First-principles data

Calculations on F substituting for O in Y2Sc6O in Fm-3m (1 in 4) with r2SCAN (remark: doubtful) yield a substitution energy E_sub of 0.9 eV.